LDA run on titanium monosilicide(010) in Cmmm, film thickness 8.2 Å finished: specific surface energy = 1.5 J/m^2
PET-OMat-S (machine-learned potential) run on W2MoSi6(001) in Immm, film thickness 9.7 Å finished: specific surface energy = 2.6 J/m^2